Computed values

Calculations on a neutral Au vacancy (site 4 of 4) in Au4Ga3Sn3 in P3m1 (40-atom cell, from the pure elements) with r2SCAN+SOC (remark: doubtful: it includes the strain energy of another functional's geometry) yield a formation enthalpy of 0.93 eV. With DFT (PBEsol), we obtain for a neutral Ga-site vacancy ($\mathrm{V_{Ga}}$) in CaAu$_6$Ga$_2$ in P$\bar{3}$1m (27-atom cell, from the pure elements) a formation enthalpy of 1.18 eV. With DFT (PBEsol), we obtain for a neutral Pt-site vacancy ($\mathrm{V_{Pt}}$) (site 1 of 3) in La$_2$ScPt$_4$Al$_3$ in P$\bar{4}$m2 (30-atom cell, from the pure elements) a formation enthalpy of 2.11 eV. With AM05, we obtain for a neutral K vacancy (12-fold site) in K3NiO2 in P42/mnm (24-atom cell, from the pure elements) (remark: doubtful: it includes the strain energy of another functional's geometry) a formation enthalpy of 0.36 eV. With N12, we obtain for a neutral Cs vacancy in CsAgZrF6 in P312 (54-atom cell, from the pure elements) (remark: doubtful: it includes the strain energy of another functional's geometry) a formation enthalpy of 5.49 eV. Calculations on a neutral Ga-site vacancy ($\mathrm{V_{Ga}}$) (site 4 of 4) in ordered Ga$_{0.5}$Al$_{0.5}$Te$_{0.125}$Se$_{0.875}$ in P3m1 (48-atom cell, from the pure elements) with HSE06+D3(BJ) (remark: doubtful: it includes the strain energy of another functional's geometry) yield a formation enthalpy of 1.86 eV. Calculations on a neutral Zn-site vacancy ($\mathrm{V_{Zn}}$) (9-fold site) in Zn$_{13}$Al$_2$ in R$\bar{3}$m (30-atom cell, Zn-rich) with DFT (PBEsol) (remark: doubtful: the cells may differ in a second way, such as a distortion that only some of them made, so their differences needn't come from the stated change) yield a formation enthalpy of 0.52 eV. Calculations on a neutral Pd vacancy (site 2 of 4) in Pd7Cu3 in C2/m (30-atom cell, Pd-rich) with PET-OMat-S (machine-learned potential) yield a formation enthalpy of 1.34 eV. With DFT (PBEsol), we obtain for the neutral Cu self-interstitial ($\mathrm{Cu_{i}}$) in BaCuSnSb in P2$_1$/m (32-atom cell, from the pure elements) a formation enthalpy of 0.90 eV. Calculations on a neutral Ag-site vacancy ($\mathrm{V_{Ag}}$) in Sc$_5$Co$_2$Ag in Fmmm (32-atom cell, from the pure elements) with SevenNet-0 (machine-learned potential) yield a formation enthalpy of 1.16 eV. Calculations on a neutral Pd-site vacancy ($\mathrm{V_{Pd}}$) in Pd$_2$Au$_5$Ag in Pbam (32-atom cell, from the pure elements) with DFT-LDA (remark: doubtful: it includes the strain energy of another functional's geometry) yield a formation enthalpy of 1.60 eV. With DFT (PBEsol), we obtain for a neutral Cl-site vacancy ($\mathrm{V_{Cl}}$) (site 1 of 2) in Li$_2$AgBiCl$_6$ in R3 (30-atom cell, from the pure elements) a formation enthalpy of 2.89 eV. Calculations on a neutral Cd vacancy (site 3 of 3) in Cd3Ga2GeO8 in Cm (28-atom cell, from the pure elements) with HSE06 hybrid DFT (remark: doubtful: it includes the strain energy of another functional's geometry) yield a formation enthalpy of 5.70 eV. Calculations on a neutral Pt-site vacancy ($\mathrm{V_{Pt}}$) (4-fold site) in La$_2$Pt$_3$NiSi$_4$ in P$\bar{4}$m2 (30-atom cell, from the pure elements) with r2SCAN+SOC (remark: doubtful: it includes the strain energy of another functional's geometry) yield a formation enthalpy of 2.66 eV. Calculations on a neutral Cd antisite on the Te site ($\mathrm{Cd_{Te}}$) (site 1 of 5) in MgCd$_5$STe$_5$ in P3m1 (36-atom cell, from the pure elements) with HSE06 hybrid DFT (remark: doubtful: it includes the strain energy of another functional's geometry) yield a formation enthalpy of 3.66 eV. Calculations on a neutral Cu-site vacancy ($\mathrm{V_{Cu}}$) in TiCu$_4$ZnAl$_2$ in P4/mmm (32-atom cell, from the pure elements) with PET-OMAD-S (machine-learned potential) yield a formation enthalpy of 0.85 eV.